Computed values

Crystal; Case; Theory; Remark; Layer-averaged reaction energy per molecule [eV]; Reaction energy for re-adsorption of the most weakly bound molecule [eV]
amorphous Si3N4 with 4.3×10¹⁴ cm⁻² NH2 and 4.3×10¹⁴ cm⁻² NH; full inhibitor layer of trimethoxy(phenyl)silane (bound by SiPh(OMe)3 + H* → SiC8H11O2* + CH4O), 1.16 nm² cell, 1.7 molecules per nm²; r2SCAN+rVV10; "this method missed its lab check on layers' densities and losses; one patch of a glass that a learned potential made; the slab has a lower form; this layer may not form"; -0.39; -0.34
amorphous HfO2 film surface with an areal OH density of 6.7/nm²; full inhibitor layer of ethanethiol (bound by EtSH + OH* → C2H5S* + H2O), 1.19 nm² cell, 3.3 molecules per nm²; ωB97M-V//r2SCAN+rVV10; "r2SCAN+rVV10 missed its lab check on layers' densities and losses; one patch of a glass that a learned potential made"; 0.02; 0.21
amorphous Al2O3 film surface with an areal OH density of 7.2/nm²; full inhibitor layer of pyrrole (bound by pyrrole + OH* → C4H4N* + H2O), 1.11 nm² cell, 2.7 molecules per nm²; r2SCAN+rVV10; "this method missed its lab check on layers' densities and losses; one patch of a glass that a learned potential made; sensitive to the site; the slab has a lower form; this layer may not form"; 0.18; 0.21
pristine Cu(111); full inhibitor layer of octylphosphonic acid (bound by OctPO3H2 → PC8H18O3* + ½ H2), 1.48 nm² cell, 5.4 molecules per nm²; rev-vdW-DF2//r2SCAN+rVV10; r2SCAN+rVV10 missed its lab check on layers' densities and losses; -1.62; -1.33
pristine Ru(0001); full inhibitor layer of butyltrihydroxysilane (bound by Si(nBu)(OH)3 → SiC4H11O3* + ½ H2), 1.57 nm² cell, 5.1 molecules per nm²; RPBE//r2SCAN+rVV10; r2SCAN+rVV10 missed its lab check on layers' densities and losses; 0.31; 1.22
TiN(100) (clean surface); full inhibitor layer of (diethylamino)trimethylsilane (bound by SiMe3(NEt2) → SiC7H18N* + ½ H2), 1.78 nm² cell, 1.7 molecules per nm²; RPBE//r2SCAN+rVV10; "r2SCAN+rVV10 missed its lab check on layers' densities and losses; this layer may not form"; 1.65; 2.00
pristine W(110); full inhibitor layer of thiophene (bound by thiophene → C4H4S*), 1.48 nm² cell, 2.7 molecules per nm²; RPBE//r2SCAN+rVV10; r2SCAN+rVV10 missed its lab check on layers' densities and losses; -2.14; -1.13
amorphous SiO2 film surface with an areal OH density of 4.1/nm²; full inhibitor layer of pinacolborane (bound by HBpin + H* → BC6H12O2* + H2), 1.45 nm² cell, 2.8 molecules per nm²; r2SCAN+rVV10; "this method missed its lab check on layers' densities and losses; one patch of a glass that a learned potential made; sensitive to the site; the slab has a lower form; this layer may not form"; -1.34; -0.97
pristine Mo(110); full inhibitor layer of pivalic acid (bound by tBuCOOH → C5H9O* + O* + ½ H2), 1.54 nm² cell, 2.6 molecules per nm²; r2SCAN+rVV10; "this method missed its lab check on layers' densities and losses; the first product reacted further"; -4.09; -3.77